Rh2AgSn in Fm-3m, no. 225 / r2SCAN / formation energy: -0.25 eV/atom
ordered Mg0.5Hg0.25Zn0.25Se in P-4m2, no. 115 / HSE06 (remark: doubtful: it includes the strain energy of another functional's geometry) / formation energy: -0.99 eV/atom
Hf2GeSiO8 in C2/m / r2SCAN+rVV10 / formation energy: -2.99 eV/atom
ScZrGa in P4/nmm, no. 129 / HSE06 / formation energy: -0.42 eV/atom